DFT results

## La2Ti3O9 in P-1
r2SCAN results
nearest neighbours (Ti–O): 1.77 Å
nearest neighbours (La–O): 2.35 Å

## Hf2ZrN in Pnna
r2SCAN results
nearest neighbours (Hf–N): 2.22 Å
nearest neighbours (Zr–N): 2.28 Å

## Ca3Co3N5 in P-1
r2SCAN results
nearest neighbours (Co–N): 1.81 Å
nearest neighbours (Ca–N): 2.33 Å

## KMgTiBr6 in Cc
r2SCAN+U+rVV10 results
nearest neighbours (Ti–Br): 2.59 Å
nearest neighbours (Mg–Br): 2.64 Å
nearest neighbours (K–Br): 3.21 Å

## CrNi6Al in P4/mmm
r2SCAN results
nearest neighbours (Cr–Ni): 2.48 Å
nearest neighbours (Ni–Ni): 2.48 Å
nearest neighbours (Ni–Al): 2.49 Å

## Cs2TeCl in Cmcm
r2SCAN+rVV10 results
nearest neighbours (Te–Te): 3.03 Å
nearest neighbours (Cs–Cl): 3.34 Å

## BiMnO4 in Cmcm
r2SCAN+U results
nearest neighbours (Mn–O): 1.67 Å
nearest neighbours (Bi–O): 2.30 Å

## CuRuO4 in P21/c
r2SCAN+U results
nearest neighbours (Ru–O): 1.83 Å
nearest neighbours (Cu–O): 1.87 Å

## MoRh4Pt4 in I4/mmm
r2SCAN results
nearest neighbours (Pt–Pt): 2.69 Å
nearest neighbours (Mo–Rh): 2.72 Å

## Sc5Mo in Cm
r2SCAN results
nearest neighbours (Sc–Mo): 2.71 Å
nearest neighbours (Sc–Sc): 3.01 Å

## Bi5FeTi3O15 in P21
r2SCAN+U results
nearest neighbours (Ti–O): 1.76 Å
nearest neighbours (Fe–O): 1.94 Å
nearest neighbours (Bi–O): 2.18 Å

## C12H24Si3 in Fdd2
r2SCAN+rVV10 results
nearest neighbours (C–H): 1.09 Å
nearest neighbours (C–C): 1.22 Å
nearest neighbours (Si–C): 1.83 Å

## Hf2ZrZn in P4mm
r2SCAN results
nearest neighbours (Hf–Zn): 2.89 Å
nearest neighbours (Zr–Zn): 2.93 Å
nearest neighbours (Hf–Hf): 3.11 Å

## LiTlMgF6 in P42nm
r2SCAN results
nearest neighbours (Mg–F): 1.98 Å
nearest neighbours (Li–F): 2.05 Å
nearest neighbours (Tl–F): 2.16 Å

## ErYO2(OH)2 in Pm
r2SCAN results
nearest neighbours (O–H): 0.96 Å
nearest neighbours (Er–O): 2.24 Å
nearest neighbours (Y–O): 2.26 Å

## Rb2NaCuCl6 in Fm-3m
r2SCAN+rVV10 results
nearest neighbours (Cu–Cl): 2.34 Å
nearest neighbours (Na–Cl): 2.67 Å
nearest neighbours (Rb–Cl): 3.55 Å